Simulation summary

Formula & Space group & Functional & Calculated band gap Eg [eV] \\
\hline
CH5B9Br5Cs & P4/nmm & HSE06 & 4.51 \\
Ca3Ni4Ge4 & Immm & r²SCAN & 0.00 \\
RhCeRbS3 & No. 11 & HSE06 & 0.00 \\
FeLi7N4 & No. 11 & HSE06 & 0.00 \\